{"compound": "L21 Ni₂MnSb (110)", "system": "4.2 Å thick film", "method": "RPBE", "magnetic moment per atom [μB/atom]": 1.25}